DFT results

| Compound | System | Method | Remark | Thermochemical threshold Eth(0 K) [eV] |
|---|---|---|---|---|
| gas-phase DEA reaction SiCl₂Br₂ + e⁻ → SiClBr₂ + Cl⁻ | - | r²SCAN-D4//ωB97X-D3(BJ) | not checked against measurements | 0.84 |
| gas-phase dissociative electron attachment e⁻ + acac → CH3C(O)CHCO⁻ + CH3 | parent molecule: the neutral radical of the acetylacetonato ligand | CCSD(T)//ωB97X-D3(BJ) | not checked against measurements | 0.51 |
| gas-phase EI fragmentation pathway SO₂Br₂ + e⁻ → SOBr₂ + O⁺ + 2e⁻ | - | B2GP-PLYP-D3(BJ)//ωB97X-D3(BJ) | not checked against measurements | 17.50 |
| the gas-phase dissociative ionization e⁻ + GeClBr → GeCl⁺ + Br + 2 e⁻ | - | ωB97M-V//ωB97X-D3(BJ) | not checked against measurements | 10.69 |
| gas-phase ion-pair formation e⁻ + SiMe(NMe2)2 → Si(NMe2)2⁺ + CH3⁻ + e⁻ | - | PBE0-D3(BJ)//ωB97X-D3(BJ) | not checked against measurements | 9.28 |
| the gas-phase ion-pair formation e⁻ + GeH3I → GeH3⁺ + I⁻ + e⁻ | - | B2GP-PLYP-D3(BJ)//ωB97X-D3(BJ) | not checked against measurements | 7.84 |
| the gas-phase ion-pair formation e⁻ + ZrH2F → ZrHF⁺ + H⁻ + e⁻ | - | CCSD(T)//ωB97X-D3(BJ) | not checked against measurements | 9.52 |
| gas-phase dissociative ionization e⁻ + Al(iBu)Cl2 → Al(iBu)Cl + Cl⁺ + 2 e⁻ | - | r²SCAN-D4//ωB97X-D3(BJ) | not checked against measurements | 18.04 |
| the gas-phase dissociative electron attachment e⁻ + InMe2(AsH3) → InMe2⁻ + AsH3 | - | B2GP-PLYP-D3(BJ)//ωB97X-D3(BJ) | not checked against measurements | -1.01 |
| gas-phase ion-pair formation e⁻ + ScCl2(OMe) → ScCl2⁻ + OCH3⁺ (rearranged) + e⁻ | - | B2GP-PLYP-D3(BJ)//ωB97X-D3(BJ) | not checked against measurements | 10.85 |
| gas-phase DEA reaction SiClBr₂ + e⁻ → SiBr₂ + Cl⁻ | - | ωB97M-V//ωB97X-D3(BJ) | not checked against measurements | -0.83 |
| the gas-phase dissociative electron attachment e⁻ + NiBr → Ni + Br⁻ | - | B2GP-PLYP-D3(BJ)//ωB97X-D3(BJ) | not checked against measurements | 0.15 |
| gas-phase dissociative electron attachment e⁻ + TaEtCl2 → TaEtCl + Cl⁻ | - | PBE0-D3(BJ)//ωB97X-D3(BJ) | not checked against measurements; a ground state's spin is unsure | 1.32 |
| the gas-phase ion-pair formation e⁻ + Zn(OtBu)2 → Zn(OtBu)⁻ + OtBu⁺ (rearranged) + e⁻ | - | r²SCAN-D4//ωB97X-D3(BJ) | not checked against measurements | 7.86 |
| gas-phase dissociative ionization e⁻ + Cu(acac)(NH3) → Cu(acac)⁺ + NH3 + 2 e⁻ | acac: acetylacetonato | r²SCAN-D4//ωB97X-D3(BJ) | not checked against measurements; the double hybrid and the other functionals disagree | 8.57 |
| gas-phase ion-pair formation e⁻ + BF3(py) → BF3⁻ + pyridine⁺ + e⁻ | py: pyridine | B2GP-PLYP-D3(BJ)//ωB97X-D3(BJ) | not checked against measurements | 10.71 |